DFT results

rhombohedral Mn2Bi3 intermetallic (R-3c) by MACE-MPA-0 (machine-learned potential) -> polycrystalline shear modulus in the Voigt-Reuss-Hill approximation 21.72 GPa, VRH Young's modulus 57.02 GPa, elastic modulus C11 68.77 GPa, elastic modulus C12 31.41 GPa, elastic modulus C13 45.21 GPa, elastic modulus C33 85.54 GPa
tetragonal Pt2NiCu3 intermetallic (I41/amd), (001)-oriented surface, t_film = 22.0 Å by EAM (force field) -> γ_surf 2.55 J/m²
La2Ir2AlGa2 (Cm) by optB88-vdW -> cell volume per atom 21.3 Å³/atom
Hf3Zr3CN5 (Pmm2) by OFR2 -> DOS near EF (about ±0.4 eV) 0.276 states/eV per atom
tetragonal LaPdGeP (P4/nmm), neutral lanthanum vacancy (VLa), cell size N_atoms = 32 by r²SCAN+rVV10 -> DOS near EF (about ±0.4 eV) 0.480 states/eV per atom
tetragonal Co2Ni intermetallic (I41/amd), (101)-oriented surface, t_film = 10.3 Å by EAM (force field) -> γ_surf 2.16 J/m²
orthorhombic BaLaAuTe3 (barium lanthanum gold telluride) (Cmcm), magnesium on the gold site (MgAu), 1 of 6 replaced by PBEsol -> substitutional energy -0.42 eV
monoclinic SbSe2 (C2/m), nanosheet, thickness 1 layer by rMGGAC -> ionization potential 5.45 eV
β-RbCO2 by LDA -> calculated largest gap near EF 2.945 eV, calculated gap between the highest occupied and lowest unoccupied levels 2.945 eV
monoclinic AlIn4As2Sb3 (Cm) by GW (G₀W₀@HSE06) -> calculated band-gap energy 0.65 eV
trigonal NbW3Se5Te3 (P3m1), neutral interstitial lithium atom (Li_i), cell size N_atoms = 36 by r²SCAN+rVV10 -> maximum change in position of a host atom 0.157 Å
monoclinic AgPb2ClBr4 (C2/m), indium on the lead site (InPb), 1 of 6 replaced by DD-RSH-CAM (remark: doubtful) -> calculated largest gap near EF 1.334 eV
rhombohedral NbSi4C5 (R3m), neutral carbon vacancy (VC) (site 4 of 5), 40-atom supercell, referenced to the pure elements by r2SCAN -> defect formation enthalpy ΔHf 1.99 eV
tetragonal NbMo5Ir2 intermetallic (P-4m2) by r2SCAN -> cell length a 4.994 Å, unit-cell parameter c 5.001 Å
tetragonal Sr2Zn4AlSn3 intermetallic (P-4m2), lanthanum on the strontium site (LaSr), 1 of 8 replaced by r²SCAN+SOC (remark: doubtful) -> DOS near EF (about ±0.4 eV) 0.213 states/eV per atom
monoclinic NiTi intermetallic (P21/m), (001)-oriented surface, t_film = 9.3 Å by rMS-RPBEl -> DOS near EF (about ±0.2 eV) 0.634 states/eV per atom
trigonal CoAu2AgIn intermetallic (P3m1), (11-20)-oriented surface, t_film = 8.7 Å by r²SCAN+rVV10 (remark: doubtful: the cells may differ in a second way, such as a distortion that only some of them made, so their differences needn't come from the stated change) -> electron work function 4.59 eV
Ba2Ag (P31m), Pd substituting for Ag (site 1 of 2), 1 in 9 by PBEsol -> substitutional energy -0.78 eV
rhombohedral LiLa2TaO6 (lithium lanthanum tantalum oxide) (R-3), (11-20)-oriented surface, t_film = 5.7 Å by HISS+SOC -> electron affinity χ 1.65 eV
tetragonal Fe6Co4PdNi intermetallic (P4mm), manganese on the cobalt site (MnCo) (next to 5 Co and 8 Fe), 25% Mn-doped by r2SCAN -> DOS near EF (about ±0.4 eV) 0.697 states/eV per atom, spin polarization ratio near the Fermi energy -35.58 %, total magnetization of the cell 26.43 Bohr magnetons, highest spin moment of any atom 3.075 Bohr magnetons
Nb2Mo6CN7 (P3m1), Bi substituting for Mo (site 2 of 6), 4.17% Bi by PBEsol (remark: doubtful: the cells may differ in a second way, such as a distortion that only some of them made, so their differences needn't come from the stated change) -> DOS near EF (about ±0.4 eV) 0.328 states/eV per atom
tetragonal ZrNbRu2 intermetallic (P4/mmm), neutral niobium-on-zirconium antisite (NbZr), 32-atom supercell, referenced to the pure elements by HSE06 (remark: doubtful: it includes the strain energy of another functional's geometry) -> defect formation enthalpy ΔHf 1.05 eV
monoclinic BaPt3As (barium platinum arsenide) (C2/c), palladium on the platinum site (PdPt) (9-fold site), 1 of 18 replaced by r²SCAN+SOC -> DOS near EF (about ±0.4 eV) 0.445 states/eV per atom
MgCdZnO3 (C2/m), Y substituting for Mg, 1 in 6 by r2SCAN -> substitutional energy -1.29 eV